Simulation summary

Task: estimate the AM05 result for Mn substituting for Ti in TiNbSi2As2 [P4mm] (1 in 4) (remark: doubtful: it includes the strain energy of another functional's geometry).
Answer: substitution energy E_sub 2.0 eV